Simulation summary

According to DFT (PBE), HgSiN2 [P3m1, #156] (+2.4% biaxial strain in the (11-20) plane, other dimensions held) has a mean nearest-neighbour (NN) spacing of 1.879 angstrom, a shortest center-to-vertex distance in the Si coordination polyhedron of 1.655 angstrom and a longest Si–neighbour distance in the first coordination sphere of 1.655 angstrom.

At the DFT (PBE) level, Ta2ZrCN2 [Cm, #8] (on the lattice of Ta2NbCN2) shows a mean nearest-neighbour (NN) spacing of 2.090 angstrom and a ⟨d⟩ from the Zr site to its 6 NNs of 2.235 angstrom.